Simulation summary

ordered In₀.₅Ga₁.₅CuO₃ in C2/m by MACE-MPA-0 (machine-learned potential) (remark: doubtful: the cell and its end members may not have kept one structure) => enthalpy of mixing ΔH_mix from the R3̄m end members CuGaO₂ and InGaO₂ 64.56 meV/atom